Computed values

Ba2BiAlO6 in P2_1/m was studied in DFT-r2SCAN, where its ρ equals 5.72 g/cc, its decomposition energy (negative if stable) equals 108 meV atom⁻¹ and its cohesion energy equals 5.07 eV/atom.
Within DFT-r2SCAN, the Ti16Ru15Sb (3 1 1) surface in Fm-3m is found to have a surface energy of 2.7 J/m2.
Within DFT-r2SCAN, MgHgS2 in R-3m is found to have a formation energy per atom of -0.9 eV/atom.
NaYMgGe2Se6 in P312 was studied in DFT-HSE06, where its theoretical electronic band gap equals 2.6 eV.
The (11-21) surface of KBaLuH6 in P-6m2 was studied in r2SCAN+rVV10 (remark: perhaps lowered by a distortion), where its surface energy equals 0.6 J/m2.
Within DFT-r2SCAN, WSi2O7 in P4bm is found to have a formation energy per atom of -2.7 eV/atom.
TcSn15Ge31Si16S in P1 was studied in DFT-r2SCAN, where its formation energy per atom equals 0.1 eV/atom.
Within r2SCAN+rVV10, AlHI2 in P2_1 is found to have a formation energy per atom of -0.5 eV/atom.
Within DFT-r2SCAN, Ba6Ga12O23(O2) in C2 is found to have an atomic volume of 16 Å³/atom.
Pd2ZnSi in Fm-3m was studied in DFT-r2SCAN, where its total magnetic moment per atom equals 0.0 μ_B/atom.
Within DFT-r2SCAN, SrCaHo2Sb2Se2 in I4/mmm is found to have a formation energy per atom of -1.8 eV/atom.
Ni13Si3 in Im-3m was studied in DFT-r2SCAN, where its total magnetic moment per atom equals 0.3 μ_B/atom.
Within RPBE, the La18OTe35 (0 0 1) surface in Pm (remark: on the OTe8 side of (001), with the saddle 0.07 eV below the gas) is found to have a dissociative adsorption barrier of gas-phase NH3 (RPBE) of 0.00 eV.
Pr7SBr12 in R-3 was studied in r2SCAN+rVV10, where its bulk elastic modulus equals 27 GPa.
Within DFT-r2SCAN, EuThSe2 in R-3m is found to have a total magnetic moment per atom of 1.7 μ_B/atom.
Within DFT-r2SCAN, the RbNb3Mo2O14 (1 0 0) surface in Imm2 is found to have an ionisation energy of 6.3 eV.
Within DFT-r2SCAN, Ba2NiPtO6 in P2_1/m is found to have a bulk elastic modulus of 82 GPa.
Na2MoTe4O12 in C2/c was studied in DFT-r2SCAN, where its shear modulus G equals 19 GPa and its Young's modulus equals 49 GPa.
Tl2MgO4 in Fd-3m was studied in DFT-HSE06, where its theoretical minimum direct band gap equals 1.70 eV.
CASN (CaAlSiN3) in Cc was studied in DFT-HSE06, where its total magnetic moment per atom equals 0.0 μ_B/atom.
CsLuO2 in P6_3/mmc was studied in r2SCAN+rVV10, where its ρ equals 8.06 g/cc, its decomposition energy (negative if stable) equals -25 meV atom⁻¹ and its cohesion energy equals 5.68 eV/atom. Experimentally, CsLuO2 (phase not stated) has a density of 7.8 g/cm³.
the CoAl7O12 (3-2-12) surface in R-3 (spin-paired calculation) was studied in DFT-r2SCAN, where its surface energy equals 2.1 J/m2.
ScRh5 in Cmmm was studied in DFT-r2SCAN, where its atomic volume equals 14 Å³/atom.
Within DFT-r2SCAN, the (001) surface of CaNdSc4O8 in P21/c is found to have a surface energy of 1.2 J/m2.
Within r2SCAN+rVV10, RbSc7Ta2B16O2 in R-3m is found to have a shear modulus G of 169 GPa and a Young's modulus of 395 GPa.
Within DFT-r2SCAN, Hf21HgGe2C14Sb12 in R-3 is found to have a ρ of 8.82 g/cc, a cohesion energy of 6.35 eV/atom and an electronic DOS g(E_F) of 0.162 per eV per atom.
Within r2SCAN+rVV10, LiSbTe2 in P-3m1 is found to have a total magnetic moment per atom of 0.0 μ_B/atom.
Within DFT-r2SCAN, the Ni8N (0 0 1) surface in Pmma (remark: on (001), O next to Ni, H to N) is found to have a dissociative adsorption barrier of gas-phase H2O (r2SCAN) of 0.67 eV, a H2O dissociation barrier relative to the adsorbed molecule at the r2SCAN level of 0.87 eV, an energy of the H2O dissociation transition state with the r2SCAN functional of 0.67 eV and a r²SCAN co-adsorption energy of adjacent H2O fragments of 0.39 eV.
Within DFT-r2SCAN, the (010) surface of RbW2O6 in Cmmm is found to have a r²SCAN adsorption energy E_ads of molecularly adsorbed H2O of -0.58 eV.
Within DFT-r2SCAN, the TlIn7Ga16N24 (1 3 -1) surface in Pm is found to have a surface energy of 1.7 J/m2.
Within DFT-HSE06, Ba2IrNbO6 in Fm-3m is found to have a theoretical minimum direct band gap of 3.00 eV, a theoretical fundamental gap including spin–orbit effects of 2.80 eV, a ρ of 8.25 g/cc and a decomposition energy (negative if stable) of -4 meV atom⁻¹.
Within r2SCAN+U+rVV10, the (10-12) surface of Tl3V5O14 in P31m (remark: perhaps lowered by a distortion) is found to have a surface energy of 0.6 J/m2.